Simulation summary

r²SCAN run on Co2AgCu (space group R3m), (11-20) surface, 7.8 Å film finished: computed band gap = 0.00 eV
r2SCAN+D3(BJ)-ATM+SOC run on SrLaRh2N2 (space group P-4m2), neutral N vacancy, 24-atom cell finished: density of electronic states g(E) within roughly 0.4 eV on either side of the Fermi level = 0.565 states/eV per atom
r2SCAN+rVV10 run on calcium zirconium lead oxide (Ca₂ZrPbO₆) (space group No. 146), sulfur on the oxygen site (site 1 of 2), 1/24 substitution finished: substitution energy E_sub = 3.51 eV
r²SCAN run on SnGa₂NiAg₂La₃ (space group No. 38) finished: ρ_calc = 7.546 g/cm^3, average nearest-neighbor distance ⟨dNN⟩ = 2.863 Å, unit cell dimension a = 4.216 Å, cell length b = 12.96 Å, c-axis lattice parameter = 7.646 Å, mean interatomic distance between tin and its 12 nearest neighbouring atoms = 3.194 Å
r²SCAN run on ZrHfCTe (space group No. 186), neutral tellurium on the hafnium site, 32-site supercell, all Δμ = 0 relative to the elemental phases finished: defect formation enthalpy ΔHf = 5.79 eV
GGA-PBEsol run on (100)-oriented Si surface (space group No. 11), H-passivated thin film, t = 14.2 Å finished: ionization potential = 4.92 eV
r²SCAN run on magnesium rhodium nickel carbide (MgRh₂NiC) (space group No. 123) (remark: doubtful: the average over energy may be far from the value at the Fermi level itself, and can even change the other way) finished: density of electronic states g(E) within roughly 0.4 eV on either side of the Fermi level = 0.374 states/eV per atom
PBEsol+DMFT run on HfTiTa2Si2 (space group Fmm2) finished: highest long-lived on-site d-electron moment in the paramagnetic (PM) phase = 0.128 μ_B, max. d-shell μ_inst = 1.610 μ_B, quasiparticle mass enhancement = 1.055
r²SCAN run on normal spinel Al₂MgO₄, sulfur on the oxygen site, 1/32 substitution finished: unit cell dimension a = 8.145 Å, mean dopant-site bond length (CN = 4) = 2.262 Å, change in average atomic volume = 2.256 %
LDA run on Ag2MnCr2S6 (space group C2/m), (010) surface, 15.4 Å film finished: largest single-site spin moment (m_max) = 3.164 μ_B
rev-vdW-DF2 run on Pd4Ag2Cu3 (space group C2/m), neutral H interstitial, 36-atom cell, from the pure elements (remark: doubtful: it includes the strain energy of another functional's geometry) finished: defect formation enthalpy ΔHf = -0.05 eV
r²SCAN run on Mg₂Hf₂Pt₃ intermetallic (space group No. 160), cadmium on the magnesium site (13-fold site), 1/8 substitution finished: density of electronic states g(E) within roughly 0.4 eV on either side of the Fermi level = 0.327 states/eV per atom
LDA run on MnFe3Co2 (space group Cmmm), (010) surface, 6.0 Å film finished: density of electronic states g(E) within roughly 0.2 eV on either side of the Fermi level = 1.248 states/eV per atom, spin polarization near EF = 7.83 %, largest single-site spin moment (m_max) = 2.613 μ_B
GGA-PBEsol run on LiZn2AlO4 (space group I-42m), Pb substituting for Al, 1 in 5 finished: total magnetization of the cell = 0.926 μ_B, largest single-site spin moment (m_max) = 0.144 μ_B
HLE17 run on Mg₂NiAg intermetallic (space group No. 225), (110) surface, slab thickness = 11.1 Å finished: E_vac − EF = 4.35 eV
HSE06 run on Li (space group No. 71), substitutional hafnium, 1/48 substitution finished: density of electronic states g(E) within roughly 0.4 eV on either side of the Fermi level = 0.425 states/eV per atom
GGA-PBEsol run on LaYCo₂ intermetallic (space group No. 5), iridium on the cobalt site (site 1 of 2), 1/14 substitution (remark: doubtful: it relaxed to a cell whose proportions differ from the given one's by over 8%) finished: density of electronic states g(E) within roughly 0.4 eV on either side of the Fermi level = 1.151 states/eV per atom
rVV10 run on GeI₂ (space group No. 186), gold on the germanium site, 1/8 substitution finished: total magnetization of the cell = 1 μ_B, largest single-site spin moment (m_max) = 0.264 μ_B
PET-MAD-S 1.6 (machine-learned potential) run on Ba₃SrTa₄Ir₄ intermetallic (space group No. 107) finished: B0 = 43 GPa
r2SCAN+SOC run on ordered Hf₀.₅Zr₁.₅N (space group No. 164), neutral vacant nitrogen site (next to 6 Zr), supercell size: 36 atoms finished: density of electronic states g(E) within roughly 0.4 eV on either side of the Fermi level = 0.657 states/eV per atom
r2SCAN+D3(BJ)-ATM run on zirconium selenide (ZrSe₂) (space group No. 166), nanosheet, N = 4 layers (remark: doubtful) finished: CBM effective mass = 0.39 m₀
optB88-vdW run on Al₆GaN₃P₄ (space group No. 160) finished: computed energy gap between occupied and unoccupied states = 0.000 eV
AK13 run on ZnCd4S5 (space group I-4) finished: orientationally averaged effective hole mass (harmonic average) = 0.547 m₀, median optical transition energy E_med = 7.201 eV
HSE06 run on Co6GaAl5 (space group Cmmm), (010) surface, 12.0 Å film finished: E_vac − EF = 4.76 eV
GAM run on calcium vanadium oxide (Ca₃V₂O₈) (space group No. 12), tellurium on the vanadium site, 1/8 substitution finished: computed maximum gap around the Fermi energy = 1.667 eV, computed energy gap between occupied and unoccupied states = 0.709 eV; vs experiment: undoped Ca3V2O8 (R3c): optical gap = 3.5 eV (fundamental absorption boundary, optical absorption)
PBEsol+SOC run on Ir₂Co intermetallic (space group No. 12) finished: density of electronic states g(E) within roughly 0.2 eV on either side of the Fermi level = 1.193 states/eV per atom, largest single-site spin moment (m_max) = 1.499 μ_B, highest atom-resolved orbital moment mL in absolute value = 0.058 μ_B
r²SCAN run on Pt8Ag (space group P-31m), (0001) surface, 6.8 Å film finished: density of electronic states g(E) within roughly 0.2 eV on either side of the Fermi level = 2.042 states/eV per atom
r²SCAN run on lead titanium niobium oxide (Pb₂TiNbO₆) (space group No. 225), aluminum on the lead site, 1/8 substitution finished: density of electronic states g(E) within roughly 0.4 eV on either side of the Fermi level = 0.206 states/eV per atom
PET-MAD-S 1.6 (machine-learned potential) run on Ca₃Ag₂Zn intermetallic (space group No. 123), (101) surface, slab thickness = 3.4 Å finished: γ_surf = 0.86 J/m2
HISS run on lanthanum aluminum germanide (LaAl₃Ge₂) (space group No. 194), neutral hydrogen at an interstitial site, supercell size: 48 atoms finished: density of electronic states g(E) within roughly 0.4 eV on either side of the Fermi level = 0.307 states/eV per atom
PBEsol+SOC run on Mg₃VRh₄ intermetallic (space group No. 123) finished: density of electronic states g(E) within roughly 0.2 eV on either side of the Fermi level = 0.679 states/eV per atom, largest single-site spin moment (m_max) = 0.276 μ_B, highest atom-resolved orbital moment mL in absolute value = 0.005 μ_B
LDA run on Mg₄Pt₂InAl intermetallic (space group No. 187), tin on the indium site, 1/4 substitution (remark: doubtful) finished: density of electronic states g(E) within roughly 0.4 eV on either side of the Fermi level = 0.266 states/eV per atom